Simulation summary

[DFT-r2SCAN] CaHfPt₂ (P4/mmm): imaginary dielectric function ε2 (interband only) at 3 eV = 6.4, imaginary dielectric function ε2 (interband only) at 5 eV = 11